Simulation summary

Q: What does r2SCAN+rVV10 on rev-vdW-DF2 geometries give for an ordered monolayer of the carboxylic acid C7H6O2 (R-COOH → RCOO* + ½ H2, R = phenyl) on (111) face of bare platinum (grafting density 5 molecules/nm², 2 per simulation cell) (remark: not checked against measurements)?
A: The reaction energy per molecule (from the uncoated surface and the gas, negative if favourable) is -0.82 eV and the work function of the uncoated surface is 5.83 eV.

Q: What does BEEF-vdW on rev-vdW-DF2 geometries give for an ordered monolayer of the aminosilane C16H37NSi (O-H* + R-SiMe2(NMe2) → O-SiMe2R* + HNMe2, R = dodecyl) on hydroxylated monoclinic ZrO₂(1̄11) with 4.5 bridging OH per nm² (grafting density 2.25 molecules/nm², 1 per simulation cell) (remark: not checked against measurements; includes a rearrangement of the surface)?
A: The reaction energy per molecule (from the uncoated surface and the gas, negative if favourable) is -1.65 eV.

Q: What does BEEF-vdW on rev-vdW-DF2 geometries give for an ordered monolayer of the carboxylic acid C13H26O2 (R-COOH → RCOO* + ½ H2, R = dodecyl) on (0001) face of bare titanium (grafting density 5.39 molecules/nm², 2 per simulation cell) (remark: not checked against measurements; r2SCAN+rVV10's magnetism here may be an artefact; a carboxylate has bent over, and binds through its carbon too; without spin, though the layer may be magnetic)?
A: The reaction energy per molecule (from the uncoated surface and the gas, negative if favourable) is -4.47 eV.

Q: What does optB88-vdW on rev-vdW-DF2 geometries give for an ordered monolayer of the carboxylic acid C5H10O2 (R-COOH → RCOO* + ½ H2, R = butyl) on bare CoSi2(111), ending in a Si-Co-Si trilayer (grafting density 3.28 molecules/nm², 2 per simulation cell) (remark: not checked against measurements)?
A: The reaction energy per molecule (from the uncoated surface and the gas, negative if favourable) is -1.46 eV.

Task: estimate the BEEF-vdW on rev-vdW-DF2 geometries result for an ordered monolayer of the thiol C8H18S (R-SH → RS* + ½ H2, R = octyl) on (0001) face of bare rhenium (grafting density 5.08 molecules/nm², 1 per simulation cell) (remark: not checked against measurements).
Answer: reaction energy per molecule (from the uncoated surface and the gas, negative if favourable) -2.04 eV and work function of the uncoated surface 5.22 eV

Task: estimate the r2SCAN+rVV10 on rev-vdW-DF2 geometries result for an ordered monolayer of the phosphonic acid C11H26NO3P (R-PO(OH)2 → RPO3H* + H*, R = 11-aminoundecyl, H* on a surface anion) on rutile TiO₂, clean (110) surface (grafting density 5.23 molecules/nm², 2 per simulation cell) (remark: not checked against measurements; sensitive to the slab's thickness; not every molecule is bonded to the surface; protons moved, so the layer isn't quite the equation's product).
Answer: reaction energy per molecule (from the uncoated surface and the gas, negative if favourable) -3.05 eV

Task: estimate the r2SCAN+rVV10 on rev-vdW-DF2 geometries result for an ordered monolayer of the sulfonic acid C4H10O3S (R-SO3H → RSO3* + ½ H2, R = butyl) on bare Rh(111) (4.02 molecules per nm², 1 per cell) (remark: not checked against measurements).
Answer: reaction energy per molecule (from the uncoated surface and the gas, negative if favourable) -1.74 eV and work function of the uncoated surface 5.24 eV

Task: estimate the r2SCAN+rVV10 on rev-vdW-DF2 geometries result for an ordered monolayer of the carboxylic acid C19H38O2 (R-COOH → RCOO* + ½ H2, R = octadecyl) on bare WC(0001), ending in W (4.55 molecules per nm², 1 per cell) (remark: not checked against measurements; a carboxylate has bent over, and binds through its carbon too).
Answer: reaction energy per molecule (from the uncoated surface and the gas, negative if favourable) -3.54 eV

Task: estimate the rev-vdW-DF2 result for an ordered monolayer of the amine C8H19N (R-NH2 → RNH2*, R = octyl) on clean RuO₂(110) surface (grafting density 5.1 molecules/nm², 2 per simulation cell) (remark: not checked against measurements; r2SCAN+rVV10's magnetism here may be an artefact; without spin, though the layer may be magnetic).
Answer: reaction energy per molecule (from the uncoated surface and the gas, negative if favourable) -1.96 eV and reaction energy per area (from the uncoated surface and the gas, negative if favourable) -10.0 eV/nm²

Task: estimate the r2SCAN+rVV10 on rev-vdW-DF2 geometries result for an ordered monolayer of the sulfonic acid C6H6O3S (R-SO3H → RSO3* + H*, R = phenyl, H* on a surface anion) on bare rutile SnO2(110) (3.11 molecules per nm², 2 per cell) (remark: not checked against measurements; sensitive to the slab's thickness).
Answer: reaction energy per molecule (from the uncoated surface and the gas, negative if favourable) -3.29 eV

Q: What does optB88-vdW on rev-vdW-DF2 geometries give for an ordered monolayer of the carboxylic acid C3H6O2 (R-COOH → RCOO* + H*, R = ethyl, H* on a surface anion) on clean GaN(101̄0) surface (grafting density 3.04 molecules/nm², 1 per simulation cell) (remark: not checked against measurements)?
A: The reaction energy per molecule (from the uncoated surface and the gas, negative if favourable) is -3.72 eV.

Q: What does rev-vdW-DF2 give for an ordered monolayer of the carboxylic acid C12H22O2 (R-COOH → RCOO* + ½ H2, R = undec-10-enyl) on (100) face of bare copper (grafting density 5.26 molecules/nm², 2 per simulation cell) (remark: not checked against measurements)?
A: The reaction energy per molecule (from the uncoated surface and the gas, negative if favourable) is -1.75 eV, the reaction energy per area (from the uncoated surface and the gas, negative if favourable) is -9.2 eV/nm² and the work function of the uncoated surface is 4.81 eV.